Calculated properties

When Pb₈S₃Se₅ (#6) (+0.8% biaxial strain parallel to (001)) is calculated with optB88-vdW (remark: doubtful), the mean electron effective mass is 0.14 m_e.
When BaNCOCl (#11) is calculated with mBJ, the mean electron effective mass is 1.67 m_e.
When CsRbSCl6 (P4/nmm) is calculated with GGA-PBEsol, the mean electron effective mass is 0.59 m_e.
When a 2D sheet of indium(II) sulfide (InS) (ε_yy = +1.6%, other strain components zero, y in-plane and ⊥ shortest lattice vector) is calculated with PBEsol+D3(BJ), the mean electron effective mass is 0.23 m_e.
We ran r2SCAN+D4 on α-quartz silicon(IV) oxide (#154) (+3.6% equibiaxial strain in (0001), other strain components zero) and found that its mean electron effective mass is 0.51 m_e. When SiO2 (amorphous) is measured, the electron mass is 0.5 m_e (film, tunnelling effective mass, thermally grown thin oxide, Fowler-Nordheim tunnelling).
When RbVCl3 (P63/mmc) is calculated with r²SCAN, the mean electron effective mass is 2.11 m_e.
When PbGeSi₄N₈ (#216) is calculated with GFN1-xTB (tight binding), the mean electron effective mass is 0.37 m_e.
When Sn3GeSi2N8 (Pm) (-0.8% biaxial strain in the (010) plane) is calculated with GGA-PBE, the mean electron effective mass is 0.24 m_e.